a (101̄1)-oriented RhPdO₂ surface (R3̄m) (top layer a half layer of Pd, then O) was studied in r²SCAN, where its displacement of surface palladium atoms away from the middle of the slab equals -0.60 Å. Within r²SCAN, a (1 0 1̄)-oriented TaYbSr₂O₆ surface (P2₁/c) (top layer O, then O and O, from the bulk band edges) is found to have an IP of 5.61 eV. Within r²SCAN+U, a (0 1 0)-oriented V₂SiO₄ surface (Pnma) (top layer a half layer of V, then O) is found to have a sphere-integrated magnetic moment of the topmost vanadium atoms of 2.05 μ_B. C substituting for N in ZrMg₄N₄ (P1̄) (Wyckoff 2i, at 0.5 0.8 0.9 in direct coordinates) was studied in r²SCAN with HSE06 band edges, where its transition level ε(0/1−) measured from the VBM equals 1.33 eV and its transition level ε(0/1−) measured down from the CBM equals 1.08 eV. Within HSE, interstitial Ta (Taᵢ) diffusion in zinc-blende AlAs (q = +2, unpaired electrons: 3) (remark: If the spin changes on the way, to 1 unpaired electrons, the barrier in r2SCAN could be as low as 2.27 eV; If the spin changes on the way, to 1 unpaired electrons, the barrier in HSE06 could be as low as 2.34 eV) is found to have a three-dimensional diffusion barrier of 2.54 eV. Within r²SCAN+rVV10 with HSE06 band edges, antisite Au on the Ba sublattice in SnAu₂BaS₄ (C222₁) is found to have a number of unpaired spins in charge state 0 of 1, a number of unpaired spins in charge state -1 of 0.00 and a number of unpaired spins in charge state -2 of 1. A Se vacancy in InCd₂AgSe₄ (I4̄2m) was studied in r²SCAN+rVV10 with HSE06 band edges (remark: further charges may be stable), where its transition level ε(2+/0) measured from the VBM equals 0.48 eV and its transition level ε(2+/0) measured down from the CBM equals 0.72 eV. The (0001) surface of Sb16Se3 (R-3m) (ending in Se over Sb) was studied in r²SCAN+rVV10, where its work function Φ equals 5.11 eV.